Simulation summary

- Mn(HCO₃)₂ (C2/c, No. 15): r2SCAN+U+rVV10 volume per atom 8.9 Å^3/atom
- Pd₄Os₃Re₅ (P3m1, No. 156): r²SCAN volume per atom 14.5 Å^3/atom
- PdNiRb₂F₆ (I4/mmm, No. 139): r2SCAN+U volume per atom 14.7 Å^3/atom
- Ni3CdB (Pm-3m): r²SCAN volume per atom 11.6 Å^3/atom
- AlSrGeH (P3m1, No. 156): HSE06 volume per atom 19.4 Å^3/atom
- GeS₂OF₆ (P1, No. 1): r2SCAN+D4 volume per atom 16.0 Å^3/atom
- CoKS₂ (I4̄2d, No. 122): r²SCAN volume per atom 22.3 Å^3/atom
- In₂YbSe₄ (Cccm, No. 66): r2SCAN+rVV10 volume per atom 26.7 Å^3/atom
- Ni₂LaSb₂ (I4/mmm, No. 139): r²SCAN volume per atom 20.6 Å^3/atom
- In₄AgIr (I4/mcm, No. 140): r²SCAN volume per atom 21.2 Å^3/atom
- Zn₂Na₇Te (R3m, No. 160): GGA-PBE volume per atom 30.4 Å^3/atom
- double perovskite NbLuSr₂O₆: r²SCAN volume per atom 13.8 Å^3/atom